Computed values

GaCoTaLi [F-43m, cubic], Mo on the Ta site, on 1 of 8 sublattice sites / DFT-HSE06 (remark: doubtful: it includes the strain energy of another functional's geometry) / substitution energy: 1.83 eV
Pt₂Hf₂Se₃Te₅ [P1, triclinic], Fe on the Pt site (site 2 of 2), on 1 of 4 sublattice sites / DFT-HSE06 (remark: doubtful: it includes the strain energy of another functional's geometry) / substitution energy: 1.29 eV
CdTlSb(0 1 0) slab [Pnma, orthorhombic], 7.4 Å thick layer / r2SCAN+SOC / ionization potential (IP): 4.22 eV
Ti₂NbTeSe₅ [Cm, monoclinic] / rVV10 / mean atomic volume: 24.2 Å3/atom